DFT results

Experiment gives unstrained InSe (rhombohedral, R3m) a smallest direct gap of 1.35 eV. We ran DSH on indium(II) selenide (space group C2/m, No. 12) (+0.75% biaxial strain in the (100) plane) and found that its calculated smallest direct gap is 2.369 eV.
When In3Ga2As5 (space group R3m, No. 160) is calculated with DFT-HSE06, the calculated smallest direct gap is 0.358 eV.
When CsKNa2Te2 (space group P4mm, No. 99) (-1.2% biaxial strain in the (110) plane) is calculated with DFT-HSE06, the calculated smallest direct gap is 2.763 eV, the total energy per atom referenced to zero strain is 1.112 meV per atom and the direction-averaged in-plane stress σip (positive for tension) is -0.397 GPa.
We ran HSEsol on half-Heusler ScAuSn (space group F-43m) (-3% uniaxial strain along [001], other dimensions held) and found that its calculated smallest direct gap is 1.699 eV.
When CaAg2GeS4 (space group I222, No. 23) is calculated with evGW0@r2SCAN, the calculated smallest direct gap is 2.202 eV.
When BaSr2Te3 (space group P-3m1) is calculated with DFT (LDA), the calculated smallest direct gap is 2.154 eV.
We ran DFT-HSE06 on Sr2BaBN3 (space group P4/mmm) and found that its calculated smallest direct gap is 0.793 eV.
We ran SCAN+rVV10 on cubic nitrogen(IV) oxide and found that its calculated smallest direct gap is 3.024 eV.
When lithium orthothiophosphate (space group I-42m, No. 121) is calculated with GW (G₀W₀@PBEsol), the calculated smallest direct gap is 4.661 eV.
When CaHe2SnF6 (space group Fm-3m, No. 225) is calculated with DFT-HSE06, the calculated smallest direct gap is 8.463 eV.
When silver(I) phosphate (space group P-3m1, No. 164) (+0.5% uniaxial strain along [11-20]) is calculated with DD-PBE0, the calculated smallest direct gap is 3.082 eV.
When InAl3AsSb3 (space group Amm2, No. 38) is calculated with DFT-HSE06, the calculated smallest direct gap is 0.913 eV.
We ran HISS on Pb3SnSe4 (space group R-3m, No. 166) (-2% biaxial strain in the (0001) plane) and found that its calculated smallest direct gap is 0.435 eV, its total energy per atom referenced to zero strain is 6.179 meV per atom and its direction-averaged in-plane stress σip (positive for tension) is -1.927 GPa.
When Cd2Hg3Te5 (space group R3m, No. 160) (-2% biaxial strain in the (0001) plane) is calculated with DFT-HSE06, the calculated smallest direct gap is 0.421 eV.
We ran r2SCAN+D3(BJ) on SnSi5C6 (space group P3m1, No. 156) and found that its calculated smallest direct gap is 2.828 eV.
When AlGaSb2O8 (space group P2) (-1% biaxial strain in the (001) plane) is calculated with DFT-HSE06, the calculated smallest direct gap is 3.823 eV.
We ran r2SCAN0+SOC on Pb3ZnS4 (space group Amm2, No. 38) (remark: doubtful: the k-points may have missed a band edge, or a crossing of bands) and found that its calculated smallest direct gap is 2.125 eV.
We ran DFT-HSE06 on Ge3Si11 (space group R3m, No. 160) (+0.8% uniaxial strain along [1-100]) and found that its calculated smallest direct gap is 1.851 eV, its total energy per atom referenced to zero strain is 0.689 meV per atom and its longitudinal stress in uniaxial tension (+) or compression (−) is 1.337 GPa.
We ran DFT-r2SCAN on MgCdS2 (space group R3m, No. 160) (+0.5% uniaxial strain along [0001]) and found that its calculated smallest direct gap is 2.403 eV.
We ran r2SCAN+rVV10 on TaAsO5 (space group P4/nmm, No. 129) (-3.6% uniaxial strain along [110]) and found that its calculated smallest direct gap is 4.837 eV.
When Al2STe2 (space group I41md, No. 109) is calculated with DD-PBE0, the calculated smallest direct gap is 2.889 eV.
When AgAl2AsSe2 (space group I-4m2) is calculated with DFT-HSE06, the calculated smallest direct gap is 1.887 eV and the hole effective mass (harmonic mean over directions) is 0.393 m₀.
We ran DFT-HSE06 on SiTe2 (space group I-42d) and found that its calculated smallest direct gap is 2.255 eV.
We ran DFT (LDA) on K2HfTeO6 (space group Fm-3m, No. 225) (-1.2% uniaxial strain along [001]) and found that its calculated smallest direct gap is 2.503 eV.
When Ag2HgGeSe2Te2 (space group Fmm2) is calculated with HISS, the calculated smallest direct gap is 0.540 eV.
When Sn2PtSSe5 (space group P3m1, No. 156) (at 4 GPa) is calculated with HISS, the calculated smallest direct gap is 1.813 eV.
We ran DFT-r2SCAN on full-Heusler Fe2GaV (-1.5% biaxial strain in the (001) plane) (remark: doubtful: the gap is so narrow that the bands may be crossed or inverted) and found that its calculated smallest direct gap is 0.408 eV.
We ran BLYP on molybdenum dinitride (space group P63/mmc, No. 194) (at 20 GPa) and found that its calculated smallest direct gap is 1.387 eV.
When Na3Sb (P63/mmc) is measured, the band gap is 1.1 eV (hexagonal, n-type photocathode). When Na3As-type trisodium antimonide is calculated with TPSSh, the calculated smallest direct gap is 1.052 eV.
When HfPtS4 (space group P-3m1, No. 164) is calculated with HSE06+D3(BJ), the calculated smallest direct gap is 2.147 eV.
We ran HSEsol on Mg2ZnC3N6 (space group C2/m, No. 12) (at 16 GPa) and found that its calculated smallest direct gap is 4.961 eV.
We ran DFT (LDA) on Fe2Al3Ga (space group C2, No. 5) (-1% biaxial strain in the (001) plane) (remark: doubtful: the gap is so narrow that the bands may be crossed or inverted) and found that its calculated smallest direct gap is 0.643 eV.